First-principles data

Compound & Case & Theory & Remark & Result \\
\hline
Fd-3m MgAl2O4(110) on P42/mnm IrO2(100) & - & r²SCAN+rVV10 & this method missed its lab check & static relative permittivity of the film normal to the interface 7.91 \\
Ag(111)/1L InSe & - & r²SCAN+rVV10 & - & unrelaxed work of adhesion 0.587 J/m2; interface distance d 2.683 angstrom; contact work function 4.357 eV; vacuum level change (sheet-covered minus bare surface) -0.069 eV \\
hexagonal C(0001) contact to trigonal Mg$_{4}$Ta$_{2}$O$_{9}$(0001) & - & r²SCAN+rVV10 with HSE06 band edges & this method failed a lab check: a barrier's change between two metals on one substrate & E$_{c}$ − E$_{F}$ at the interface 4.22 eV; E$_{F}$ − E$_{v}$ at the interface 1.67 eV \\
CdTe(110) covered by CoSi & - & r²SCAN & - & interfacial energy 1.78 J/m2 \\
GaS/SnSe van der Waals heterostructure & - & r²SCAN+rVV10 & - & interlayer binding energy per unit area 16.62 meV Å⁻²; interlayer separation 3.372 angstrom; interface dipole -0.049 eV \\
fcc Pb(100)/orthorhombic Sb$_{2}$S$_{3}$(100) junction & - & r²SCAN+rVV10 & - & d$_{min}$ (film–substrate) 3.14 angstrom; interface dipole -0.38 eV \\
a-SiO$_{2}$/largely crystalline HfO$_{2}$ with a dipole layer of mixed oxide, 75% Pr plus 25% Ba & - & r²SCAN & a learned potential made the glass & threshold voltage shift -0.905 V; added stack thickness Δt 2.874 angstrom; energy per cation relative to the crystalline oxide -0.746 eV \\
interface of InAlN (In fraction 0.0625) with AlGaN (Al fraction 0.3125), strained to AlN (10$\bar{1}$0) & - & HSE06 with spin–orbit coupling & this method failed a lab check: barrier for holes & valence-band edge of In$_{0.0625}$Al$_{0.9375}$N above that of Al$_{0.3125}$Ga$_{0.6875}$N -0.472 eV \\
tetragonal HfO$_{2}$(101)/cubic Ir(111) junction & - & r²SCAN+rVV10 & this method missed its lab check & normal component of the film's electronic dielectric tensor 4.77 \\
TiSi(111)/Si(001) contact with Se dopant atoms on interfacial Si sites & incorporated dose: 1.12x10^14 at/cm2 & r²SCAN & an idealized interface; this method failed its lab check & E(Si site, bulk TiSi) − E(main interface site) 1.97 eV \\
Im-3m Cr(100) on I41/amd CaCrO4(101) & - & r²SCAN+rVV10 with HSE06 band edges & this method failed a lab check: a barrier's change between two metals on one substrate & E$_{c}$ − E$_{F}$ at the interface 0.88 eV; E$_{F}$ − E$_{v}$ at the interface 2.68 eV \\
Si(100) covered by TiSi$_{2}$, with Sc segregation & - & r²SCAN with HSE06 band edges & this method failed its lab check & E$_{c}$ − E$_{F}$ at the interface 0.37 eV; E$_{F}$ − E$_{v}$ at the interface 0.75 eV \\